First-principles data

At the r2SCAN level, RaNbVN4 (I4mm) shows a density of 6.26 g/cm^3 and a cohesive energy of 5.64 eV/atom.

According to r2SCAN, Ga1 O2 Pt1 (R-3m) has a r2SCAN electron-phonon resistivity at room temperature in the lowest-resistivity direction of 3.99 uOhm cm, a maximum-to-minimum directional resistivity ratio from the r²SCAN functional of 120.59, a r2SCAN electron-phonon resistivity at 77 K in the Ziman approximation of 1.16 uOhm cm, a r2SCAN phonon-limited TCR at room temperature of 0.354 % per K, a Drude transport lifetime τ$_{tr}$ at room temperature of 40.0 fs and a r2SCAN plasma frequency of 4.53 eV.

At the r2SCAN+rVV10 level, Ba1 La2 Se4 (I-42d) shows a density of 6.13 g/cm^3, an energy relative to competing phases of -11 meV atom⁻¹ and a cohesive energy of 5.45 eV/atom.

At the r2SCAN, from the optical spectrum level, L12 Mg$_3$In (Pm-3m) shows an ω$_p$,intra of 7.81 eV.

At the r2SCAN level, Li1 Mn1 N1 (R-3m) shows an enthalpy of formation of -0.51 eV/atom.

According to r2SCAN, Pa1 Tc2 Zr1 (Fm-3m) has an enthalpy of formation of -0.34 eV/atom.

At the HSE06 level, Cu1 F2 Li1 (R-3m) shows a calculated E$_g$ of 3.62 eV.

According to r2SCAN, Al3 Zn1 (Pm-3m) has a density of 3.87 g/cm^3, an energy relative to competing phases of 41 meV atom⁻¹, a cohesive energy of 3.02 eV/atom and a N(E$_F$) of 0.35 per eV per atom.

At the DFT (HSE06) level, Ca1 Ni1 O2 (Fd-3m) (start: HSE06) shows an E$_g$ (HSE06 starting point for G₀W₀) of 4.84 eV.

According to HSE06 with spin-orbit coupling where it matters, Al1 Cu1 Ge1 Se4 (I-4) has an electron effective mass of 0.55 m₀.

According to r2SCANh, Bi1 Ge2 P3 (Pnma) has a calculated E$_g$ of 1.88 eV.

According to r2SCAN, AgTi2(AsO4)3 (R-3c) has a total magnetic moment per atom of 0.00 μB per atom.

According to PBEsol, Be7 N6 Si1 (Pmn2$_1$) has a high-frequency dielectric constant ε$_∞$ of 4.71, a lowest optical phonon frequency at Γ of 152 cm-1, a highest optical phonon frequency for q → 0 including the nonanalytic term of 1099 cm-1 and a width of the negative-permittivity region between 770 and 1250 cm⁻¹ of 112 cm-1.

Experimentally, AgBiS2 (phase not stated) has a formation enthalpy of -118.6 kJ/mol (298 K, EMF). At the HSE06 level, silver bismuth sulfide (R-3m) shows an enthalpy of formation of -0.26 eV/atom.

When AgGaSe2 (I-42d) is measured, the cohesive energy is 3.651 eV per atom (mass spectrometry). When AgGaSe2 (chalcopyrite, I-42d) is measured, the density is 5.84 g/cm³ (X-ray). According to r2SCAN+rVV10, silver gallium selenide (P-4m2) has a density of 5.70 g/cm^3, an energy relative to competing phases of 35 meV atom⁻¹ and a cohesive energy of 3.38 eV/atom.

At the r2SCAN level, Al1 Cs1 S2 (C2/c) shows an average volume per atom of 31.3 A^3/atom.